{"compound": "Ge4Si3C", "space_group": "Cm", "system": "(010) surface, 9.4 Å film", "method": "PET-OMat-S (machine-learned potential)", "surface energy γ [J m⁻²]": 0.80}
{"compound": "epsilon-TaN (10-10) surface", "space_group": "P-62m", "system": "t_film = 7.5 Å", "method": "DFT-PBEsol", "surface energy γ [J m⁻²]": 3.00}
{"compound": "ordered Ge0.5Si0.5O2 (100) surface", "space_group": "Cmmm", "system": "t_film = 6.1 Å", "method": "PBEsol+D3(BJ)", "remark": "doubtful: it includes the strain energy of another functional's geometry", "surface energy γ [J m⁻²]": 1.54}
{"compound": "AlGaMgO4", "space_group": "R3m", "system": "(11-20) surface, 7.9 Å film", "method": "vdW-DF", "remark": "doubtful: it includes the strain energy of another functional's geometry", "surface energy γ [J m⁻²]": 0.94}
{"compound": "beta-FeB", "space_group": "Pnma", "system": "(010) surface, 5.9 Å film", "method": "DFT-r2SCAN", "remark": "doubtful: it includes the strain energy of another functional's geometry", "surface energy γ [J m⁻²]": 3.00}
{"compound": "FeCo", "space_group": "Pm-3m", "system": "(110) surface, 5.9 Å film", "method": "DFT-PBEsol", "surface energy γ [J m⁻²]": 2.64}
{"compound": "CoNi2Si6", "space_group": "Immm", "system": "(100) surface, 3.8 Å film", "method": "DFT (LDA)", "remark": "doubtful: it includes the strain energy of another functional's geometry", "surface energy γ [J m⁻²]": 1.82}
{"compound": "CoPtGeSi (010) surface", "space_group": "Pmc21", "system": "t_film = 12.1 Å", "method": "DFT-PBEsol", "surface energy γ [J m⁻²]": 2.02}
{"compound": "Nb2SC", "space_group": "Imm2", "system": "(010) surface, 9.5 Å film", "method": "BLYP", "remark": "doubtful: it includes the strain energy of another functional's geometry", "surface energy γ [J m⁻²]": 1.80}
{"compound": "K2Au2GeSe4 (001) surface", "space_group": "Fddd", "system": "t_film = 11.8 Å", "method": "WC", "remark": "doubtful: it includes the strain energy of another functional's geometry", "surface energy γ [J m⁻²]": 0.23}
{"compound": "Si2CGe (010) surface", "space_group": "Cm", "system": "t_film = 8.5 Å", "method": "DFT-PBEsol", "surface energy γ [J m⁻²]": 1.13}
{"compound": "rock-salt PbSe (001) surface", "space_group": "Fm-3m", "system": "t_film = 18.6 Å", "method": "DFT-PBE", "surface energy γ [J m⁻²]": 0.16}
{"compound": "monoclinic HfO2 (001) surface", "system": "t_film = 10.3 Å", "method": "DFT (LDA)", "remark": "doubtful: it includes the strain energy of another functional's geometry", "surface energy γ [J m⁻²]": 1.97}
{"compound": "MgZn5O6", "space_group": "P31m", "system": "(10-10) surface, 9.7 Å film", "method": "MACE-MPA-0 (machine-learned potential)", "surface energy γ [J m⁻²]": 0.93}
{"compound": "orthorhombic tridymite (SiO2)", "space_group": "C2221", "system": "(110)-oriented surface, t_film = 13.2 Å", "method": "SevenNet-0+D3(BJ) (machine-learned potential)", "surface energy γ [J m⁻²]": 1.85, "experiment": "SiO2 (amorphous): mean surface energy = 0.259 J/m² (296 K, heat of solution)"}
{"compound": "chalcopyrite CdSiAs2 (110) surface", "system": "t_film = 6.3 Å", "method": "DFT-PBE", "surface energy γ [J m⁻²]": 0.52}
{"compound": "ZrO2 (100) surface", "space_group": "P42/nmc", "system": "t_film = 3.6 Å", "method": "vdW-DF-cx", "remark": "doubtful: it includes the strain energy of another functional's geometry", "surface energy γ [J m⁻²]": 1.12, "experiment": "ZrO2 (tetragonal, P42/nmc): mean surface energy = 0.9 J/m² (nanostructure, surface enthalpy, nanocrystalline samples, area from XRD crystallite size, oxide melt solution calorimetry)"}
{"compound": "ordered Zr0.5Ti0.5Si2 (010) surface", "space_group": "Pmmn", "system": "t_film = 3.6 Å", "method": "PET-MAD-S 1.6 (machine-learned potential)", "surface energy γ [J m⁻²]": 1.59}
{"compound": "TaWGe4 (100) surface", "space_group": "Cmmm", "system": "t_film = 4.7 Å", "method": "DFT-PBEsol", "surface energy γ [J m⁻²]": 1.79}
{"compound": "ordered Hf0.5Zr0.5Si (001) surface", "space_group": "P21/c", "system": "t_film = 12.2 Å", "method": "PET-OMat-S (machine-learned potential)", "surface energy γ [J m⁻²]": 2.00}
{"compound": "ordered CoGe0.5Si0.5 (001) surface", "space_group": "P21", "system": "t_film = 4.5 Å", "method": "DFT-PBEsol", "surface energy γ [J m⁻²]": 2.16}
{"compound": "RuRh (11-20) surface", "space_group": "R-3m", "system": "t_film = 6.7 Å", "method": "DFT-PBE", "surface energy γ [J m⁻²]": 2.65}
{"compound": "α-PbO2-type GeO2 (100) surface", "system": "t_film = 8.6 Å", "method": "DFT-r2SCAN", "surface energy γ [J m⁻²]": 1.84}
{"compound": "InAlAsSb", "space_group": "R3m", "system": "(11-20) surface, 4.3 Å film", "method": "DFT-PBEsol", "surface energy γ [J m⁻²]": 0.41}